DFT results

crystal & symmetry & method & largest on-site spin moment (sphere-integrated) [μB] \\
\hline
Nb2MnSi2 & C2/m & DFT (r2SCAN) & 2.31 \\
MnGa2 & P4/mmm, #123 & DFT (r2SCAN) & 2.53 \\
Y5Ni & C2/m, #12 & DFT (r2SCAN) & 0.44 \\
CaTi4Te8 & R-3m, #166 & r2SCAN+rVV10 & 0.69 \\
Ti5NbAl2 & I4/mmm & DFT (r2SCAN) & 1.02 \\
Fe2V3P6O24Te & P1 & r2SCAN+U & 3.53 \\
Fe2MnAl & Immm, #71 & DFT (r2SCAN) & 3.27 \\
Mn3Ti3Sn2O16 & Cm, #8 & r2SCAN+U & 2.64 \\